| formula | space group | functional | result | measured |
|---|---|---|---|---|
| Rb₉Cr₂P₄H₅ | C2/m | r2SCAN+rVV10 | density 2.62 g/cm³; energy above competing phases 115 meV/atom; cohesive energy 2.32 eV/atom; states at Fermi level 0.21 per eV per atom | - |
| EuCo₂P₂ | I4/mmm | PBE | density 7.13 g/cm³; energy above competing phases -87 meV/atom; cohesive energy 4.72 eV/atom; states at Fermi level 0.91 per eV per atom | - |
| Ta₂Nb₂Pd | Fmmm | r2SCAN | density 12.54 g/cm³; cohesive energy 6.71 eV/atom; states at Fermi level 1.13 per eV per atom | - |
| Ba₃Ir₂O₉ | R3̄m | PBE | density 7.80 g/cm³; energy above competing phases -69 meV/atom; cohesive energy 5.15 eV/atom | - |
| K₂MnSe₂ | Ibam | PBE | density 3.18 g/cm³; energy above competing phases -35 meV/atom; cohesive energy 3.16 eV/atom | - |
| YZnSn | P6̄m2 | r2SCAN | density 6.44 g/cm³; energy above competing phases 69 meV/atom; cohesive energy 3.57 eV/atom; states at Fermi level 0.36 per eV per atom | - |
| Lu3Pt2 | R-3 | r2SCAN | density 13.42 g/cm³; energy above competing phases 11 meV/atom; cohesive energy 6.04 eV/atom; states at Fermi level 0.93 per eV per atom | - |
| KYS₂ | R3̄m | r2SCAN+rVV10 | density 3.13 g/cm³; energy above competing phases -213 meV/atom; cohesive energy 5.06 eV/atom | - |
| Zr₃Ni₃Zn₃H₂ | P6̄2m | r2SCAN | density 7.52 g/cm³; cohesive energy 4.10 eV/atom; states at Fermi level 0.71 per eV per atom | - |
| AgCoF3 | R-3 | r2SCAN+U | density 5.35 g/cm³; energy above competing phases 41 meV/atom | - |
| LiNb₂Se | P4/nmm | r2SCAN+rVV10 | density 7.01 g/cm³; energy above competing phases 273 meV/atom; cohesive energy 4.97 eV/atom; states at Fermi level 0.57 per eV per atom | - |
| La₂NiSnO₆ | P2₁/c | r2SCAN | density 7.09 g/cm³; energy above competing phases 6 meV/atom; cohesive energy 5.98 eV/atom | - |
| rutile MnF2 | P42/mnm | r2SCAN | density 3.96 g/cm³; energy above competing phases -160 meV/atom; cohesive energy 4.55 eV/atom | density = 3.891 g/cm³ (298 K), cohesive energy = 4.44 eV per atom (heats of formation) |
| Cs₃NaTe | Pm3̄m | PBE | density 2.21 g/cm³; energy above competing phases 92 meV/atom; cohesive energy 1.66 eV/atom | - |
| YAlC | P4/nmm | r2SCAN | density 4.21 g/cm³; cohesive energy 5.54 eV/atom; states at Fermi level 0.22 per eV per atom | - |
| Li₇Rh₂Ga | Imma | r2SCAN | density 3.76 g/cm³; cohesive energy 2.67 eV/atom; states at Fermi level 0.37 per eV per atom | - |